Computed values

DD-r2SCANH with spin-orbit coupling predicts that PbPtCl6 (R-3m) has a DD-r2SCANH minimum direct gap minus fundamental gap of 0.18 eV.
DD-r2SCANH with spin-orbit coupling predicts that ZnHfN2 (P6_3mc) has a DD-r2SCANH minimum direct gap minus fundamental gap of 0.65 eV.
DD-r2SCANH with spin-orbit coupling gives Ca4Se3Cl2 (C2/m) a DD-r2SCANH minimum direct gap minus fundamental gap of 0.39 eV.
DD-r2SCANH with spin-orbit coupling gives NaBaAs (P63mc) a DD-r2SCANH minimum direct gap minus fundamental gap of 0.31 eV.
DD-r2SCANH with spin-orbit coupling gives RbKAuSb (Pmmn) a DD-r2SCANH minimum direct gap minus fundamental gap of 0.00 eV.
DD-r2SCANH with spin-orbit coupling predicts that MgGeP2 (I-42d) has a DD-r2SCANH minimum direct gap minus fundamental gap of 0.00 eV.
DD-r2SCANH gives LiMgBN2 (I-4m2) a DD-r2SCANH minimum direct gap minus fundamental gap of 0.89 eV.
DD-r2SCANH with spin-orbit coupling predicts that Ba2Mg3As2Te2 (P2/m) has a DD-r2SCANH minimum direct gap minus fundamental gap of 0.00 eV.
DD-r2SCANH with spin-orbit coupling gives InPaF8 (P-4) a DD-r2SCANH minimum direct gap minus fundamental gap of 0.06 eV.
DD-r2SCANH with spin-orbit coupling gives Y(CO3)(OH)·H2O (P2_1) a DD-r2SCANH minimum direct gap minus fundamental gap of 0.00 eV.
DD-r2SCANH with spin-orbit coupling gives orthorhombic SrPbO3 a DD-r2SCANH minimum direct gap minus fundamental gap of 0.00 eV.
DD-r2SCANH gives half-Heusler LiMgP (F-43m) a DD-r2SCANH minimum direct gap minus fundamental gap of 1.29 eV.